Calculated properties

Task: estimate the r2SCAN meta-GGA result for Mg3Zn2Se2Te3 (space group Imm2).
Answer: calculated minimum direct band gap 2.233 eV

Task: estimate the SOGGA result for Ra2LaPO6 (space group Fm-3m).
Answer: lowest ω_opt(Γ) (< 0 if imaginary) 97.28 cm-1, relative permittivity εr (electronic contribution, averaged over directions) 4.734, mean long-wavelength refractive index 2.176 and birefringence n∥ − n⊥ relative to the optic axis 0.000

Q: What does MACE-MPA-0 (machine-learned potential) give for Hf2SiC (space group P63/mmc) (on the lattice of Hf2SiN) (remark: without LO-TO splitting)?
A: The highest optical phonon frequency at Γ is 493 cm-1.

Task: estimate the HLE17 result for SbNTe (space group P21/c) (remark: doubtful).
Answer: direction-averaged hole mass mh (harmonic mean) 0.337 mₑ

Task: estimate the DFT (PBEsol) result for AgZr2Sn (space group I4/mmm).
Answer: ρ(300 K) 30.5 micro-ohm cm

Q: What does r2SCAN meta-GGA give for SnSSe (space group I41md) (+1.5% uniaxial strain along [110])?
A: The volume per atom is 25.6 Å³/atom.

Q: What does HSE06 hybrid DFT give for Ag2ZnSiS4 (space group Pc) (remark: without LO-TO splitting)?
A: The highest optical phonon frequency at Γ is 526 cm-1.

Task: estimate the DD-r2SCANH result for In3AlO6 (space group P-6m2) (+1.6% uniaxial strain along [11-20], other dimensions held).
Answer: calculated minimum direct band gap 3.913 eV